First-principles data

orthorhombic Mo2NiB2, (112) slab | BEEF-vdW, on RPBE's structures | ΔE_ads of H* (DFT, BEEF-vdW): -0.64 eV | BEEF-vdW adsorption energy of CO: -1.66 eV | BEEF-vdW adsorption energy of H relative to that of CO: 1.02 eV
Sc3Fe4Ge4 (space group Immm), (001) surface | BEEF-vdW, on RPBE's structures | ΔE_ads of H* (DFT, BEEF-vdW): -0.79 eV | ΔE_ads of N* (DFT, BEEF-vdW): -1.51 eV | difference in adsorption energies ΔE_ads(H) − ΔE_ads(N) at the BEEF-vdW level: 0.72 eV